First-principles data

LaMgAuZn (F4̄3m, no. 216) / DFT-r2SCAN / elastic stiffness constant C11 95.8 GPa / elastic stiffness constant C12 52.6 GPa / elastic stiffness constant C44 14.3 GPa
MgNiZn (Imma) / DFT-r2SCAN / elastic stiffness constant C11 187 GPa / elastic stiffness constant C12 47.9 GPa / elastic stiffness constant C13 80.1 GPa / elastic stiffness constant C22 198 GPa / elastic stiffness constant C23 75.1 GPa / elastic stiffness constant C33 175 GPa
SrAs₂O₄ (C2, no. 5) / r2SCAN+rVV10 (remark: elastically unstable) / elastic stiffness constant C11 34.4 GPa / elastic stiffness constant C12 11.0 GPa / elastic stiffness constant C13 9.6 GPa / elastic stiffness constant C22 80.4 GPa / elastic stiffness constant C23 11.2 GPa / elastic stiffness constant C33 24.4 GPa
GeCl2 (C2/c) / r2SCAN+rVV10 (remark: elastically unstable) / elastic stiffness constant C44 -6.3 GPa / elastic stiffness constant C55 13.5 GPa / elastic stiffness constant C66 7.3 GPa / elastic stiffness constant C15 -6.2 GPa / elastic stiffness constant C25 -0.6 GPa / elastic stiffness constant C35 -11.1 GPa
Li₃CuB₃O₇ (P1̄, no. 2) / DFT-r2SCAN / elastic stiffness constant C44 52.9 GPa / elastic stiffness constant C55 27.8 GPa / elastic stiffness constant C66 25.7 GPa / elastic stiffness constant C14 4.2 GPa / elastic stiffness constant C15 8.9 GPa / elastic stiffness constant C16 11.3 GPa
Sr₂P₆O₁₇ (P2₁, no. 4) / DFT-r2SCAN / elastic stiffness constant C11 87.0 GPa / elastic stiffness constant C12 8.9 GPa / elastic stiffness constant C13 17.1 GPa / elastic stiffness constant C22 66.1 GPa / elastic stiffness constant C23 6.2 GPa / elastic stiffness constant C33 65.2 GPa
PdTi₂S₆ (P1̄, no. 2) / r2SCAN+rVV10 / elastic stiffness constant C11 189 GPa / elastic stiffness constant C12 14.1 GPa / elastic stiffness constant C13 22.8 GPa / elastic stiffness constant C22 33.1 GPa / elastic stiffness constant C23 18.7 GPa / elastic stiffness constant C33 123 GPa
CsAlF4·2H2O (C2/c) / DFT-r2SCAN / elastic stiffness constant C11 56.4 GPa / elastic stiffness constant C12 24.6 GPa / elastic stiffness constant C13 34.0 GPa / elastic stiffness constant C22 41.6 GPa / elastic stiffness constant C23 18.8 GPa / elastic stiffness constant C33 51.5 GPa
Mg₄InSn (P4/mmm, no. 123) / DFT-r2SCAN / elastic stiffness constant C11 71.1 GPa / elastic stiffness constant C12 26.0 GPa / elastic stiffness constant C13 29.6 GPa / elastic stiffness constant C33 69.0 GPa / elastic stiffness constant C44 33.2 GPa / elastic stiffness constant C66 22.9 GPa
RhPt3Bi4 (P2/m) / DFT-r2SCAN / elastic stiffness constant C44 26.4 GPa / elastic stiffness constant C55 34.8 GPa / elastic stiffness constant C66 36.0 GPa / elastic stiffness constant C15 0.0 GPa / elastic stiffness constant C25 0.2 GPa / elastic stiffness constant C35 0.4 GPa
LaFe2Al8 (Pbam) / DFT-r2SCAN / elastic stiffness constant C11 206 GPa / elastic stiffness constant C12 46.5 GPa / elastic stiffness constant C13 38.5 GPa / elastic stiffness constant C22 182 GPa / elastic stiffness constant C23 59.3 GPa / elastic stiffness constant C33 193 GPa
YPdZn (P6̄2m, no. 189) / DFT-r2SCAN / elastic stiffness constant C11 131 GPa / elastic stiffness constant C12 76.8 GPa / elastic stiffness constant C13 83.5 GPa / elastic stiffness constant C33 115 GPa / elastic stiffness constant C44 29.3 GPa
Na₂SrMg(PO₄)₂ (C2/c, no. 15) / DFT-r2SCAN / elastic stiffness constant C11 155 GPa / elastic stiffness constant C12 69.5 GPa / elastic stiffness constant C13 40.3 GPa / elastic stiffness constant C22 187 GPa / elastic stiffness constant C23 52.0 GPa / elastic stiffness constant C33 155 GPa
Sc₃Mg₄Al (Immm, no. 71) / DFT-r2SCAN / elastic stiffness constant C44 14.2 GPa / elastic stiffness constant C55 53.5 GPa / elastic stiffness constant C66 61.2 GPa
HfPd₂Cu (I4/mmm, no. 139) / DFT-r2SCAN / elastic stiffness constant C11 229 GPa / elastic stiffness constant C12 163 GPa / elastic stiffness constant C13 145 GPa / elastic stiffness constant C33 266 GPa / elastic stiffness constant C44 82.9 GPa / elastic stiffness constant C66 113 GPa
HfGaAl₆ (Cmmm, no. 65) / DFT-r2SCAN / elastic stiffness constant C44 24.7 GPa / elastic stiffness constant C55 77.9 GPa / elastic stiffness constant C66 74.6 GPa
MgZrAu₄ (Cmmm, no. 65) / DFT-r2SCAN / elastic stiffness constant C11 240 GPa / elastic stiffness constant C12 106 GPa / elastic stiffness constant C13 54.3 GPa / elastic stiffness constant C22 240 GPa / elastic stiffness constant C23 106 GPa / elastic stiffness constant C33 228 GPa
LaAg₅S₄ (C2/m, no. 12) / DFT-r2SCAN / elastic stiffness constant C46 -4.2 GPa
NiS₂F₂ (P1̄, no. 2) / r2SCAN+rVV10 / elastic stiffness constant C11 180 GPa / elastic stiffness constant C12 22.1 GPa / elastic stiffness constant C13 14.7 GPa / elastic stiffness constant C22 49.2 GPa / elastic stiffness constant C23 25.5 GPa / elastic stiffness constant C33 104 GPa
AlPO₄ (C2, no. 5) / DFT-r2SCAN / elastic stiffness constant C44 10.3 GPa / elastic stiffness constant C55 35.8 GPa / elastic stiffness constant C66 24.5 GPa / elastic stiffness constant C15 -10.5 GPa / elastic stiffness constant C25 5.8 GPa / elastic stiffness constant C35 -4.8 GPa
LaPdPt₃B (P6/mmm, no. 191) / DFT-r2SCAN / elastic stiffness constant C11 290 GPa / elastic stiffness constant C12 126 GPa / elastic stiffness constant C13 114 GPa / elastic stiffness constant C33 292 GPa / elastic stiffness constant C44 48.9 GPa
MgNbPd₆ (P4/mmm, no. 123) / DFT-r2SCAN / elastic stiffness constant C11 290 GPa / elastic stiffness constant C12 86.0 GPa / elastic stiffness constant C13 144 GPa / elastic stiffness constant C33 256 GPa / elastic stiffness constant C44 112 GPa / elastic stiffness constant C66 49.1 GPa
AgPdO(PO₄) (P1̄, no. 2) / DFT-r2SCAN / elastic stiffness constant C45 12.4 GPa / elastic stiffness constant C46 4.2 GPa / elastic stiffness constant C56 9.1 GPa
Cu2C5NH4SCl (Pc) / DFT-r2SCAN / elastic stiffness constant C44 12.1 GPa / elastic stiffness constant C55 9.2 GPa / elastic stiffness constant C66 6.3 GPa / elastic stiffness constant C15 -4.0 GPa / elastic stiffness constant C25 -6.0 GPa / elastic stiffness constant C35 -5.2 GPa
Mn₂Co₅Ga₃ (R3̄m, no. 166) / DFT-r2SCAN / elastic stiffness constant C11 340 GPa / elastic stiffness constant C12 113 GPa / elastic stiffness constant C13 87.9 GPa / elastic stiffness constant C33 365 GPa / elastic stiffness constant C44 81.9 GPa / elastic stiffness constant C14 -46.7 GPa
La₂Ru₂In (C2/c, no. 15) / DFT-r2SCAN / elastic stiffness constant C46 6.4 GPa
La₂MnScS₆ (P2₁/c, no. 14) / DFT-r2SCAN / elastic stiffness constant C46 2.1 GPa
Mg₆InBi (P4/mmm, no. 123) / DFT-r2SCAN / elastic stiffness constant C11 72.8 GPa / elastic stiffness constant C12 30.8 GPa / elastic stiffness constant C13 28.7 GPa / elastic stiffness constant C33 76.2 GPa / elastic stiffness constant C44 19.5 GPa / elastic stiffness constant C66 24.9 GPa
AmOBr (P4/nmm) / DFT-r2SCAN / elastic stiffness constant C11 126 GPa / elastic stiffness constant C12 32.2 GPa / elastic stiffness constant C13 15.7 GPa / elastic stiffness constant C33 15.8 GPa / elastic stiffness constant C44 15.5 GPa / elastic stiffness constant C66 43.0 GPa
Cr2CoIr5 (Amm2) / DFT-r2SCAN / elastic stiffness constant C11 491 GPa / elastic stiffness constant C12 100 GPa / elastic stiffness constant C13 138 GPa / elastic stiffness constant C22 493 GPa / elastic stiffness constant C23 138 GPa / elastic stiffness constant C33 489 GPa
Ag2ZnNiF6 (P-1) / r2SCAN+U / elastic stiffness constant C11 125 GPa / elastic stiffness constant C12 76.7 GPa / elastic stiffness constant C13 98.7 GPa / elastic stiffness constant C22 125 GPa / elastic stiffness constant C23 98.0 GPa / elastic stiffness constant C33 132 GPa
spinel Cu₂GeO₄ (I4₁/amd, no. 141) / DFT-r2SCAN / elastic stiffness constant C11 350 GPa / elastic stiffness constant C12 127 GPa / elastic stiffness constant C13 74.0 GPa / elastic stiffness constant C33 69.5 GPa / elastic stiffness constant C44 44.4 GPa / elastic stiffness constant C66 68.1 GPa